Tl2GeS3 in P-1, no. 2; r2SCAN+rVV10; energy given off on taking up O2: 4.21 eV per molecule; mass that the first step takes up as O2: 2.8 %
CsOsO3F3 in P-1, no. 2; r2SCAN+rVV10; volume: 16.7 Å³/atom
CaCO3 in P6322, no. 182; r2SCAN; density: 2.68 g/cm³; energy above competing phases: 12 meV/atom; cohesive energy: 6.05 eV/atom; vs lab value: CaCO3 (R-3c): cohesive energy = 2849.3 kJ/mol (298 K, standard enthalpy of atomisation); CaCO3 (vaterite): density = 2.65 g/cm³
ZnRh2Te4 in C2/m, no. 12, non-spin-polarized; r2SCAN; density: 7.93 g/cm³; cohesive energy: 3.46 eV/atom; states at Fermi level: 0.28 per eV per atom